{"formula": "an extra Li atom in organosilicate glass (SiCOH) with one methyl group to each Si", "case": "charge +1, mean over cells", "xc": "r2SCAN meta-GGA", "remark": "the glass is a bond-switching model", "Bader charge of Li in the initial-state minimum before the hop [e]": 0.92, "total spin moment at the initial state (IS) of the hop [Bohr magnetons]": 0, "nearest-neighbour distance of Li in the initial state of migration [Å]": 1.98, "lattice strain energy of the amorphous network before the migration jump [eV]": 0.62}
{"formula": "one Li atom dissolved in the fluorosilicate dielectric (SiOF) with 7% F", "case": "charge +1, mean over cells", "xc": "r2SCAN meta-GGA", "remark": "the glass is a bond-switching model", "Bader charge of Li in the initial-state minimum before the hop [e]": 0.93, "total spin moment at the initial state (IS) of the hop [Bohr magnetons]": 0, "nearest-neighbour distance of Li in the initial state of migration [Å]": 1.94, "lattice strain energy of the amorphous network before the migration jump [eV]": 0.49}
{"formula": "one Li atom on free-standing monolayer 1H-WS2 with a vacancy of one W and three of its S neighbours (cut from the upper face)", "case": "where it lands from below", "xc": "r2SCAN+rVV10", "QB(Li) [e]": 0.91, "μ_Li (Hirshfeld) [Bohr magnetons]": 0.02, "net magnetic moment (spin) [Bohr magnetons]": 1, "nearest-neighbor Li–S distance [Å]": 2.43, "nearest-neighbor Li–W distance [Å]": 3.14}
{"formula": "Li adatom on freestanding 1H-MoS2 (monolayer) with one Mo atom substituted by Re", "case": "where it lands", "xc": "r2SCAN+rVV10", "QB(Li) [e]": 0.91, "μ_Li (Hirshfeld) [Bohr magnetons]": 0.00, "net magnetic moment (spin) [Bohr magnetons]": 0, "nearest-neighbor Li–S distance [Å]": 2.38, "nearest-neighbor Li–Mo distance [Å]": 3.02}